First-principles data

At the r²SCAN+rVV10 level, monoclinic ZrKRbO₃ in C2/c, monoclinic shows a ρ of 3.85 g/cm^3, a decomposition energy ΔEd (compound minus competing phases) of 22 meV per atom and an E_coh of 5.42 eV atom⁻¹.